Computed values

rubidium copper manganese chloride RbCu2MnCl8 in P-1, no. 2 by r²SCAN+U+rVV10 => ΔEf -1.14 eV/atom
Cs4LiPu3O12 in Fmm2 by r2SCAN => mh* (∥ b) 39 m0
titanium niobium selenide Ti2NbSe4 in C2/m, no. 12 by r2SCAN => theoretical band gap Eg 0.00 eV
gold scandium telluride AuScTe2 in P-42_1m, no. 113 by r²SCAN+rVV10 => valence-band hole effective mass within the ab plane 0.30 m0, hole effective mass along the c axis 0.34 m0
CaIrIn intermetallic in P-62m, no. 189 by r2SCAN => 5d orbital population per Ir atom (occupied states) 8.5, band center ε_5d − EF of occupied Ir states -1.90 eV, 5s orbital population per In atom (occupied states) 1.3, band center ε_5s − EF of occupied In states -5.86 eV, 5p orbital population per In atom (occupied states) 2.2, band center ε_5p − EF of occupied In states -2.97 eV
Y3Ag2Ga4 in C2/m by r2SCAN => ωp 3.40 eV, Fermi velocity vF (rms) 4.85 ×10⁵ m/s, λ × ρ0 21.9 ×10⁻¹⁶ Ω m², lowest plasma frequency ωp 2.81 eV, maximum plasma frequency 4.00 eV, ρ × λ (best axis) 15.5 ×10⁻¹⁶ Ω m²
KLi2AsS4 in I-42m, no. 121 by HSE06 => theoretical band gap Eg 2.96 eV
Au5Ge2Sb2 in C2/m by r2SCAN => 5d orbital population per Au atom (occupied states) 9.6, band center ε_5d − EF of occupied Au states -4.71 eV, 4s orbital population per Ge atom (occupied states) 1.7, band center ε_4s − EF of occupied Ge states -8.25 eV, 4p orbital population per Ge atom (occupied states) 2.7, band center ε_4p − EF of occupied Ge states -3.59 eV
MgSnP2O7 in P-1, no. 2 by HSE06 => theoretical smallest direct gap 4.81 eV, bandgap calculated with spin–orbit coupling (SOC) 4.77 eV, theoretical direct band gap with SOC 4.77 eV
radium iron ruthenium oxide RaFeRuO6 in P312, no. 149 by r²SCAN+U => Fe spin moment magnitude (with SOC) 2.57 μ_B, Ru spin moment magnitude (with SOC) 1.46 μ_B
Hf3Zr2Co2 in C2/m by r2SCAN => d ln M/d ln V 4.49, hydrostatic bulk modulus 116 GPa
titanium iridium nitride Ti6IrN4 in Cmcm, no. 63 by r2SCAN => ε1 at 633 nm -0.96, absorptive part ε2 of the complex permittivity for 633 nm light 19
Cs4(O2)6Cl in Im-3, no. 204 by r2SCAN => cell volume per atom 22.5 Å³/atom
Co5(P2O7)4 in P-1, no. 2 by r²SCAN+U => ΔEf -1.91 eV/atom
palladium bismuth antimonide Pd3Bi2Sb2 in C2/m, no. 12 by r2SCAN => bandgap calculated with spin–orbit coupling (SOC) 0.00 eV
Sb4PTe7 in P-3m1, no. 164 by r²SCAN+rVV10 => 5s orbital population per Te atom (occupied states) 1.9, band center ε_5s − EF of occupied Te states -11.77 eV, 5p orbital population per Te atom (occupied states) 4.2, band center ε_5p − EF of occupied Te states -3.35 eV